Simulation summary

Crystal & Space group & Functional & Bulk modulus [GPa] \\
\hline
NbZr$_2$Ge & P4/mmm, no. 123 & r²SCAN & 128 \\
Zn$_3$Ba & R$\bar{3}$m, no. 166 & r²SCAN & 43 \\
Pt$_3$Ni$_4$Mo & I4/mmm, no. 139 & r²SCAN & 244 \\
AlEr$_2$Si$_2$ & Immm, no. 71 & r²SCAN & 98 \\